compound  symmetry  theory  result
FrNa2AsS4  I-42m, No. 121  DFT-PBEsol  elastic tensor component C13 13.46 GPa; elastic tensor component C33 28.20 GPa; elastic tensor component C44 5.81 GPa; Poisson's ratio (Voigt–Reuss–Hill average) 0.329; longitudinal wave velocity of the polycrystalline aggregate 3.169 km/s; S-wave velocity of the polycrystalline material 1.601 km/s
Pt5Ni4  I4/mmm  DFT-PBEsol  elastic tensor component C13 210.2 GPa; elastic tensor component C33 311.5 GPa; elastic tensor component C44 127.5 GPa; maximum atom-resolved spin moment 0.711 μ_B; Poisson's ratio (Voigt–Reuss–Hill average) 0.339; longitudinal wave velocity of the polycrystalline aggregate 4.702 km/s
Ag2MoBr6  R-3, No. 148  rVV10  elastic tensor component C13 14.22 GPa; elastic tensor component C33 30.99 GPa; elastic tensor component C44 8.91 GPa; maximum atom-resolved spin moment 1.779 μ_B; Poisson's ratio (Voigt–Reuss–Hill average) 0.329
Fe4Co4Ni5  I4/m, No. 87  DFT-PBEsol  elastic tensor component C13 186.6 GPa; elastic tensor component C33 293.4 GPa; elastic tensor component C44 143.2 GPa; maximum atom-resolved spin moment 2.671 μ_B; Poisson's ratio (Voigt–Reuss–Hill average) 0.308; longitudinal wave velocity of the polycrystalline aggregate 6.263 km/s